DFT results

compound	symmetry	system	theory	remark	result	experiment
SrBiO3 (strontium bismuth oxide)	R3	neutral Li in an interstitial position, 30-atom supercell, referenced to the pure elements	DFT-PBEsol	-	formation energy -1.35 eV	-
8H-zinc sulphide	P6_3mc	substitutional Hg on the Zn site (site 2 of 4), doped with 12.5% mercury	GLLB-SC	-	calculated largest eigenvalue gap in the neighborhood of the Fermi level 2.047 eV; calculated energy gap between occupied and unoccupied states 2.047 eV	undoped ZnS (8H, P63mc): band gap 3.83 eV
Pd7In intermetallic	I4/mmm	(100) slab, thickness t = 9.8 Å	SG4	-	WF 4.84 eV	-
HfTi2Te6 (hafnium titanium telluride)	P-31c	-	r2SCAN+D3(BJ)	-	enthalpy of formation -0.87 eV atom⁻¹	-
Ba2Zn2Al	C2/m	-	DFT-PBEsol	-	compression modulus 26 GPa	-
TiAuCuIn intermetallic	F-43m	(110) slab, thickness t = 9.0 Å	vdW-DF2	-	electronic density of states near the Fermi level (within about 0.2 eV) 0.650 states/eV per atom	-
FrLuS2 (francium lutetium sulfide)	P6_3/mmc	(11-20) slab, thickness t = 9.9 Å	DFT-HSE06	-	electron affinity χ 1.37 eV	-
MgTiAuAg	F-43m	(110) surface, 4.6 Å film	DFT-r2SCAN	-	WF 4.16 eV	-
WMo3S4Te4	Cm	neutral W antisite on the Te site (site 1 of 4), 24-atom supercell, referenced to the pure elements	DFT-HSE06	doubtful: it includes the strain energy of another functional's geometry	formation energy 4.95 eV	-
Hf5Te8 (hafnium telluride)	C2/m	neutral vacant Hf site (site 1 of 3), supercell of 26 atoms, under hafnium-rich conditions	OFR2	doubtful: it includes the strain energy of another functional's geometry	formation energy 0.39 eV	-
CsSr2Nb3O10	P4/mmm	Ta substituting for Nb (6-fold site), 1 in 6	DFT-PBEsol	-	substitutional energy -0.68 eV	-
UCuPO	P4/nmm	(100) surface, 3.7 Å film	MACE-MPA-0 (machine-learned potential)	-	γ_surf 1.03 J m⁻²	-
Zr3W2	Fmmm	-	DFT-PBEsol	doubtful: it relaxed to a cell whose proportions differ from the given one's by over 8%	electronic density of states near the Fermi level (within about 0.4 eV) 1.405 states/eV per atom	-
Zr2Ta2WC5 (zirconium tantalum tungsten carbide)	C2/m	substitutional O on the C site (next to 3 Ta and 3 Zr), 1-in-15 replacement	r2SCAN+D3(BJ)	-	electronic density of states near the Fermi level (within about 0.4 eV) 0.261 states/eV per atom	-
Ti3NbGe5Si3	P2	neutral vacant Ti site (next to 5 Ge, 2 Nb, 5 Si and 2 Ti), 36-atom supercell, referenced to the pure elements	DFT-r2SCAN	-	formation energy 3.78 eV	-
Na6AsBi (11-20)	P-6m2	thickness t = 13.1 Å	PET-MAD-S 1.6 (machine-learned potential)	-	γ_surf 0.40 J m⁻²	-
Ti2Ge (titanium germanide)	P4/nmm	neutral vacant Ti site (8-fold site), supercell of 24 atoms, under titanium-rich conditions	PET-OMat-S (machine-learned potential)	-	formation energy 1.33 eV	-
GaAl6P3As4	C2/m	substitutional Be on the Al site (next to 5 As and 1 P), 1-in-18 replacement	GAM	-	electronic density of states near the Fermi level (within about 0.4 eV) 0.382 states/eV per atom	-
Ti2InGa intermetallic	P4/mmm	substitutional W on the Ti site, 1-in-16 replacement	DFT-r2SCAN	-	electronic density of states near the Fermi level (within about 0.4 eV) 0.630 states/eV per atom	-
Au5Ag4Zn4 intermetallic	I4/m	(110) slab, thickness t = 21.3 Å	DFT-HSE06	-	WF 3.99 eV	-
Sn3S4Se2	C2/m	2D sheet, 1L nanosheet	rev-vdW-DF2	-	enthalpy of formation -0.38 eV atom⁻¹	-
Pt2AgB (platinum silver boride)	R3m	(11-20) slab, thickness t = 9.1 Å	DFT-r2SCAN	-	WF 4.84 eV	-
MoPt2Ag	P4/mmm	(110) surface, 3.9 Å film	HISS+SOC	doubtful	electronic density of states near the Fermi level (within about 0.2 eV) 0.612 states/eV per atom	-
Pt6Ge3Si	C2/m	neutral Pt vacancy (next to 3 Ge, 4 Pt and 2 Si), 30-atom cell	DFT-r2SCAN	-	average outward movement of the atoms coordinating the defect site -0.093 Å; maximum change in position of a host atom 0.226 Å	-